amorphous In-Ga-Zn-O (In:Ga:Zn = 4:2:3), In atom (bonded to 6 O; 3.67 Å from the defect) at an O vacancy (charge 0; the missing O was bonded to 3 In and 1 Zn; nearest metals In at 1.7 Å, In at 2.1 Å, Zn at 2.4 Å, In at 2.7 Å and Zn at 3.1 Å) by HSE06 on r2SCAN geometries (remark: such values missed their lab check, which had only other elements; a learned potential made the glass; it may ionize in a larger cell) → C_Q (e²qQ/h) of ¹¹⁵In 221 MHz